Calculated properties

crystal	space group	functional	remark	formation energy from the elements [eV atom⁻¹]
SnTa3	P4/mmm, tetragonal	DFT-PBEsol	-	-0.02
AgCuHgPbTe4	I-4	DFT (LDA)	-	-0.07
SnCdPb4S6	P-3m1, trigonal	DFT-HSE06	-	-0.54
InCoTi2	F-43m, cubic	DFT-PBEsol	-	-0.10
BaZn2SiGe	Imm2	vdW-DF-C09	doubtful: it includes the strain energy of another functional's geometry	-0.33
Ba4Cd4SiGe3	I4mm	DFT-PBEsol	-	-0.47
SiGe7	Pmm2	DFT-PBEsol	-	0.00
CsRb2Na3P2	R-3m	revTPSS	-	-0.26